Calculated properties

formula  space group  system  functional  remark  result
TiIrPt2  P4/mmm  -  SOGGA  -  D(E) averaged from about 0.4 eV below to about 0.4 eV above E_F 0.489 states/eV per atom
Pd3O4 (palladium oxide)  Cmmm, No. 65  -  HSE12s  -  D(E) averaged from about 0.4 eV below to about 0.4 eV above E_F 0.318 states/eV per atom; highest Γ-point phonon frequency of the simulation cell 602.2 cm-1
Si4Ta3Te4Zr  I4mm, No. 107  +1.2% biaxial strain in the (001) plane  rVV10  -  D(E) averaged from about 0.4 eV below to about 0.4 eV above E_F 0.401 states/eV per atom; E(ε) − E(0) 3.719 meV per atom; average of the two in-plane principal stresses (tension taken as positive) 2.197 GPa
Ti2SnPtSe8  P2/m  -  HSE06+D3(BJ)  -  D(E) averaged from about 0.4 eV below to about 0.4 eV above E_F 0.132 states/eV per atom
Y-Ru-Ni compound Y2RuNi  P4/mmm, No. 123  -  optB88-vdW  -  D(E) averaged from about 0.4 eV below to about 0.4 eV above E_F 0.483 states/eV per atom
Cd2Gd2NiPtGe4  C222  -  r²SCAN  -  D(E) averaged from about 0.4 eV below to about 0.4 eV above E_F 0.272 states/eV per atom; spin polarization P close to the Fermi level -4.57 %; maximum atom-resolved spin moment 7.129 Bohr magnetons; ΔE_mix vs. I-4m2 CdGdPtGe2 and I-4m2 CdGdNiGe2 -4.480 meV per atom
FeRuSi2  P4/mmm  -  GGA-PBEsol  doubtful: the average over energy may be far from the value at the Fermi level itself, and can even change the other way  D(E) averaged from about 0.4 eV below to about 0.4 eV above E_F 0.311 states/eV per atom
Zn4OTe3  P-43m  -  OFR2  -  D(E) averaged from about 0.4 eV below to about 0.4 eV above E_F 0.294 states/eV per atom
Co-Ga-Sn compound Co4GaSn3  Pmmm, No. 47  -  r²SCAN  -  D(E) averaged from about 0.4 eV below to about 0.4 eV above E_F 0.259 states/eV per atom; spin polarization P close to the Fermi level 7.83 %; highest Γ-point phonon frequency of the simulation cell 243.6 cm-1; maximum atom-resolved spin moment 0.983 Bohr magnetons
Nb-W-Mo compound NbW2Mo9  Immm, No. 71  -0.75% biaxial strain in the (010) plane  GGA-PBEsol  -  D(E) averaged from about 0.4 eV below to about 0.4 eV above E_F 0.577 states/eV per atom; E(ε) − E(0) 2.609 meV per atom; average of the two in-plane principal stresses (tension taken as positive) -3.531 GPa
Ti-Cr-Ru compound TiCrRu6  P4/mmm, No. 123  -  HSE  -  D(E) averaged from about 0.4 eV below to about 0.4 eV above E_F 0.792 states/eV per atom; highest Γ-point phonon frequency of the simulation cell 230.7 cm-1
AsCo4Ni4P3  I4mm, No. 107  -  r2SCAN-L  -  D(E) averaged from about 0.4 eV below to about 0.4 eV above E_F 0.395 states/eV per atom
Hf2ZrIr6Pt3  C2/m  -1.5% biaxial strain in the (001) plane  MS-B86bl  -  D(E) averaged from about 0.4 eV below to about 0.4 eV above E_F 0.452 states/eV per atom; E(ε) − E(0) 15.01 meV per atom; average of the two in-plane principal stresses (tension taken as positive) -10.79 GPa
CdCu2Se2SnTe2  Fmm2, No. 42  -  BEEF-vdW  -  D(E) averaged from about 0.4 eV below to about 0.4 eV above E_F 0.206 states/eV per atom
Ga3In3N4Sb2  P3m1, No. 156  -  r2SCAN+rVV10  -  D(E) averaged from about 0.4 eV below to about 0.4 eV above E_F 0.185 states/eV per atom
Ag2HgSnSe2Te2  Fmm2  -  GGA-PBEsol  -  D(E) averaged from about 0.4 eV below to about 0.4 eV above E_F 0.170 states/eV per atom; arithmetic mean of the Voigt and Reuss shear moduli 13.08 GPa; VRH Young's modulus 36.00 GPa; polycrystalline Poisson's ratio ν (Hill average) 0.376; longitudinal wave velocity of the polycrystalline aggregate 3.171 km/s; S-wave velocity of the polycrystalline material 1.413 km/s
FeGe (iron germanide)  Pm-3m, No. 221  -  HSE  doubtful  D(E) averaged from about 0.4 eV below to about 0.4 eV above E_F 0.130 states/eV per atom
Zr2TiNbGe2 (zirconium titanium niobium germanide)  P-4m2, No. 115  -  HISS  -  D(E) averaged from about 0.4 eV below to about 0.4 eV above E_F 0.396 states/eV per atom; highest Γ-point phonon frequency of the simulation cell 348.9 cm-1
Sc-Pb compound Sc2Pb  P63/mmc, No. 194  -  LDA (VWN)  -  D(E) averaged from about 0.4 eV below to about 0.4 eV above E_F 1.352 states/eV per atom
C2GeSi8Sn  Cm, No. 8  -  r²SCAN  -  D(E) averaged from about 0.4 eV below to about 0.4 eV above E_F 0.144 states/eV per atom; highest Γ-point phonon frequency of the simulation cell 733.1 cm-1; ΔE_mix vs. P3m1 GeSi4C and P3m1 SnSi4C 9.713 meV per atom
GeMo4Si  I422, No. 97  -  DFT-LDA  -  D(E) averaged from about 0.4 eV below to about 0.4 eV above E_F 0.776 states/eV per atom
Se7Si5  C2/m, No. 12  -  DFT-LDA  -  D(E) averaged from about 0.4 eV below to about 0.4 eV above E_F 0.301 states/eV per atom
Hg5MnSe2Te4  P3m1, No. 156  -  DFT-LDA  not the ground state  D(E) averaged from about 0.4 eV below to about 0.4 eV above E_F 0.092 states/eV per atom; spin polarization P close to the Fermi level -0.44 %; maximum atom-resolved spin moment 4.644 Bohr magnetons
Al-Sn-Cu compound AlSn3Cu2  Fmm2, No. 42  -  r²SCAN  -  D(E) averaged from about 0.4 eV below to about 0.4 eV above E_F 0.350 states/eV per atom; highest Γ-point phonon frequency of the simulation cell 178.8 cm-1; ΔE_mix vs. I4/mcm Al2Cu and I4/mcm Sn2Cu 66.72 meV per atom
Zr2Al  Amm2  -  HSE  -  D(E) averaged from about 0.4 eV below to about 0.4 eV above E_F 0.516 states/eV per atom
Ba3AlO5 (barium aluminum oxide)  I4/mcm, No. 140  -  r²SCAN  -  D(E) averaged from about 0.4 eV below to about 0.4 eV above E_F 0.782 states/eV per atom
HfZr3V4N4  I4mm  -  GGA-PBEsol  -  D(E) averaged from about 0.4 eV below to about 0.4 eV above E_F 0.467 states/eV per atom; arithmetic mean of the Voigt and Reuss shear moduli 141.7 GPa; VRH Young's modulus 354.4 GPa; elastic constant C11 482.2 GPa; elastic constant C12 100.9 GPa; elastic constant C13 127.6 GPa
BaCaMg6La4  I4/mmm  -  MS0  -  D(E) averaged from about 0.4 eV below to about 0.4 eV above E_F 0.907 states/eV per atom
Mg-Cd-Sc-Zn compound Mg2CdSc6Zn3  Cmmm, No. 65  -  HISS+SOC  -  D(E) averaged from about 0.4 eV below to about 0.4 eV above E_F 0.552 states/eV per atom
ReSn4  Fmmm  on the lattice of MnSn4  HSE  -  D(E) averaged from about 0.4 eV below to about 0.4 eV above E_F 0.262 states/eV per atom; highest Γ-point phonon frequency of the simulation cell 182.5 cm-1
Mn4Pd4BiSb3 (manganese palladium bismuth antimonide)  P-43m, No. 215  -  HSE  doubtful  D(E) averaged from about 0.4 eV below to about 0.4 eV above E_F 0.296 states/eV per atom
W4V2CN5  P3m1  -  DFT-LDA  -  D(E) averaged from about 0.4 eV below to about 0.4 eV above E_F 0.513 states/eV per atom